formula, symmetry, method, formation energy [eV atom⁻¹]
orthorhombic Al3BSb2As2, "Pmm2, No. 25", PBE+D3, 0.0